Computed values

1. MgBe$_2$Se$_3$ (space group Cc, #9): DFT-LDA (remark: doubtful: it includes the strain energy of another functional's geometry) heat of formation -0.91 eV per atom